At the r²SCAN+rVV10 level, hexagonal Te3 Y1 Zr2 (P6_3/mmc, No. 194) shows a cohesive energy of 5.16 eV/atom and a states at Fermi level of 0.353 per eV per atom.